## Mn8Si3Sb3 (Fmm2, No. 42)
r2SCAN, with faces that a learned potential relaxed and DFT didn't results
E_f (5 nm NP, from slabs relaxed by MLIP, not DFT): 0.007 eV per atom